DFT results

1. SmNdMn2Ni8 (Pmmm): DFT-PBE lattice parameter a 3.950 Å, b 5.033 Å, cell parameter along the c axis 8.712 Å
2. Cr4 W1 Zr1 (Pmma, No. 51): DFT-r2SCAN (remark: doubtful: it includes the strain energy of another functional's geometry) enthalpy of formation 0.24 eV/atom
3. Ba1 Bi1 Cd1 F1 (P4/nmm, No. 129): DFT-r2SCAN mh* (harmonic average over directions) 0.281 m_0
4. Co7 In1 (Fm-3m, No. 225): DFT-PBEsol (remark: without LO-TO splitting) highest phonon wavenumber at q = 0 (without LO–TO splitting) 314 1/cm
5. Mo1 Ru5 (Cmmm, No. 65): optB86b-vdW electronic density of states near the Fermi level (within about 0.2 eV) 1.111 states/eV per atom
6. Cr4CoRh (F-43m): DFT (LDA) electronic density of states near the Fermi level (within about 0.2 eV) 0.881 states/eV per atom
7. Bi1 Ir1 Te1 (Pmn21, No. 31): DFT-HSE06 calculated band gap Eg 0.00 eV
8. C2 Co5 Ga1 (Immm, No. 71): DFT-PBEsol magnetic moment per atom 0.00 μ_B/atom
9. Mo4 Pd4 Ti3 V1 (P-1, No. 2): DFT-HSE06 (remark: doubtful: it includes the strain energy of another functional's geometry) energy difference ΔE with respect to the I4mm ordered configuration -3.374 meV/atom
10. Cu2CoGaSe4 (Fmm2), spins parallel: DFT (LDA) volume 19.7 Å3/atom
11. TaMn4Mo5 (P4/mmm): PET-OMat-S (machine-learned potential) bulk elastic modulus 174 GPa
12. F2 Ge1 O6 P2 (P-3, No. 147): SevenNet-0+D3(BJ) (machine-learned potential) (remark: without LO-TO splitting) highest phonon wavenumber at q = 0 (without LO–TO splitting) 1041 1/cm
13. ordered Cd0.2Hg0.4Zn0.4S (R3m, No. 160): DFT-r2SCAN enthalpy of formation -0.62 eV/atom
14. C5 Fe1 S5 (C2/c, No. 15): rVV10 calculated band gap Eg 1.74 eV
15. ordered W0.5Mo0.5Se1.5Te0.5 (P-3m1, No. 164): DFT-HSE06 calculated band gap Eg 1.21 eV
16. manganese aluminium boride MAB phase, up-up-down magnetic order: DFT (LDA) magnetic moment per atom 0.00 μ_B/atom